First-principles data

YPt$_2$CdP in #129 / DFT-LDA (remark: doubtful: it includes the strain energy of another functional's geometry) / formation enthalpy: -0.65 eV per atom